Computed values

With r2SCAN shifted to the HSE06 gap, we obtain for LiUVO6 [P-1] a static refractive index n(0) of 1.88, a high-frequency dielectric constant ε∞ of 3.54, a real refractive index (589 nm) of 1.93, a long-wavelength birefringence of 0.063, a Δn(589 nm) of 0.066 and an Abbe no. of 25. Calculations on Hf2CS MAX phase [P63/mmc] with r²SCAN yield an orbital-resolved DOS at EF for Hf 5d (eV⁻¹ per Hf atom) of 0.25, an orbital-resolved DOS at EF for C 2p (eV⁻¹ per C atom) of 0.028 and an orbital-resolved DOS at EF for S 3p (eV⁻¹ per S atom) of 0.026. Calculations on Ni₄Zn₃Si (nickel zinc silicide) [P4/mmm, tetragonal] with r²SCAN yield an ε2 at 0.5 eV excluding the intraband (Drude) term of 87, an ε2 at 0.75 eV excluding the intraband (Drude) term of 45, an ε2 at 1 eV excluding the intraband (Drude) term of 29, an ε2 at 1.25 eV excluding the intraband (Drude) term of 23, an ε2 at 1.5 eV excluding the intraband (Drude) term of 17 and an ε2 at 2 eV excluding the intraband (Drude) term of 12. Calculations on C₁₂H₁₉NOZn [P1̄, triclinic] with r2SCAN+rVV10 shifted to the HSE06 gap yield an E_onset (direct absorption, α = 1/μm) of 3.61 eV, a calculated optical absorption onset relative to Eg of 0.08 eV, an E_onset (direct absorption, α = 10/μm) of 4.44 eV, a linear absorption coefficient (direct transitions, 589 nm) of 0.00 per μm and an ideal solar conversion efficiency of a 0.5 micron thick PV cell without phonon-assisted absorption of 0.5 %.